When CuGePS [R3m] is calculated with r2SCAN meta-GGA, the mean phonon frequency (Cu) is 136 cm-1, the mean phonon frequency (Ge) is 193 cm-1, the mean phonon frequency (P) is 309 cm-1 and the mean phonon frequency (S) is 283 cm-1.
When holes in InGa7Sb8 [F-43m] is calculated with r2SCAN+SOC (remark: The undoped crystal's own electrons and holes change the coefficient by 10 μV/K or more up to 10¹⁸ per cm³ at 300 K, up to 10¹⁹ at 600 K and up to 10¹⁹ at 900 K, and the second set's often at heavier doping and lower temperature too. Those values, of which some even have their sign reversed, hang on the gap, and on giving electrons and holes the same relaxation time. r2SCAN usually makes a gap too narrow. HSE06 gives these bands a gap of 0.42 eV), the highest power factor over relaxation time (300 K) is 4.4 ×10¹⁰ W/(m K² s), the highest power factor over relaxation time (600 K) is 16 ×10¹⁰ W/(m K² s) and the highest power factor over relaxation time (900 K) is 31 ×10¹⁰ W/(m K² s).
When rhombohedral ZnCo3O7 [R-3] is calculated with r2SCAN+U (remark: without LO-TO splitting), the top optical phonon is 704 cm⁻¹.
We ran r2SCAN meta-GGA on Cu3AsS4 [P-43m] and found that its mean phonon frequency (Cu) is 126 cm-1, its mean phonon frequency (As) is 177 cm-1 and its mean phonon frequency (S) is 248 cm-1.
We ran r2SCAN+SOC on electron transport in orthorhombic Ba2ScInS5 [Cmc21] and found that its Seebeck coefficient at 600 K (doping 1e+18 per cm³) is -559 μV/K, its Seebeck coefficient at 600 K (doping 1e+19 per cm³) is -362 μV/K, its Seebeck coefficient at 600 K (doping 1e+20 per cm³) is -180 μV/K and its Seebeck coefficient at 600 K (doping 1e+21 per cm³) is -42 μV/K.
When monoclinic VO2F (vanadium dioxide fluoride) [Cc] is calculated with r2SCAN meta-GGA, the energy above hull is 4 meV/atom, the cohesive energy is 5.45 eV/atom and the density is 3.47 g/cm³.
We ran r2SCAN meta-GGA on tetragonal BaCa2Ti2H14 [I4/mmm] (at 600 K) and found that its lattice thermal conductivity is 3.7 W/(m K), its isotopically pure lattice thermal conductivity is 3.7 W/(m K), its lattice thermal conductivity in 100 nm grains is 2.8 W/(m K), its lattice thermal diffusivity is 1.2 mm²/s, its isochoric heat capacity is 3.04 MJ/(m³ K) and its heat capacity weighted anharmonic linewidth percent of frequency is 4.3.
We ran r2SCAN+U on tetragonal MnHfSnO6 [P42nm] (remark: without LO-TO splitting) and found that its top optical phonon is 787 cm⁻¹.